At the r2SCAN on r2SCAN+rVV10 geometries level, reacted H2S (split into SH (on La) and H (on O)) on adsorbate-free hexagonal La2O3(0001) (coverage = 0.83/nm2) (remark: other products may be lower) shows a shift of the vacuum level by the adsorbate (relative to the adsorbate-free surface) of 0.12 eV.
According to r2SCAN on r2SCAN+rVV10 geometries, intact adsorbed GaMe3 on clean (10-10)-oriented GaN surface (coverage = 1.01/nm2) (remark: at best metastable, as a reacted form is lower) has a shift of the vacuum level by the adsorbate (relative to the adsorbate-free surface) of 0.17 eV.
At the r2SCAN on r2SCAN+rVV10 geometries level, intact adsorbed H2S on clean m-HfO2(001) (coverage = 0.95/nm2) (remark: the surface is metastable, as it has a lower form; at best metastable, as a reacted form is lower) shows a shift of the vacuum level by the adsorbate (relative to the adsorbate-free surface) of -0.32 eV.
At the r2SCAN on r2SCAN+rVV10 geometries level, intact adsorbed SF4 on bare α-Al2O3(0001) (coverage 0.73 per nm²) (remark: partly dissociated, with a bond stretched by over 18%; at best metastable, as a reacted form is lower) shows a shift of the vacuum level by the adsorbate (relative to the adsorbate-free surface) of 0.04 eV.
According to r2SCAN on r2SCAN+rVV10 geometries, intact adsorbed HfF4 on amorphous SiO2 with 4.1 F per nm² (coverage 0.69 per nm²) (remark: one small patch, and a learned potential made the glass; the surface is metastable, as it has a lower form) has a shift of the vacuum level by the adsorbate (relative to the adsorbate-free surface) of 0.32 eV.
According to r2SCAN on r2SCAN+rVV10 geometries, reacted HBr (split into Br (with no bond to the surface) and H (on O)) on Si(111), with one OH on each top Si atom (coverage 0.87 per nm²) (remark: an idealized termination; other products may be lower) has a shift of the vacuum level by the adsorbate (relative to the adsorbate-free surface) of 0.82 eV.
According to r2SCAN on r2SCAN+rVV10 geometries, reacted BCl3 (split into BCl2 (on N) and Cl (on Si)) on beta-Si3N4 (10-10) (clean surface) (coverage = 0.76/nm2) (remark: other products may be lower) has a shift of the vacuum level by the adsorbate (relative to the adsorbate-free surface) of 0.10 eV.
According to r2SCAN on r2SCAN+rVV10 geometries, the adsorbed product of the step O-H* + Ta(NMe2)5 → O-Ta(NMe2)4* + HNMe2 on surface-hydroxylated m-ZrO2(001) (7.5 OH_br/nm²) (coverage = 0.93/nm2) (remark: the product may have lower forms) has a shift of the vacuum level by the adsorbate (relative to the adsorbate-free surface) of -0.71 eV.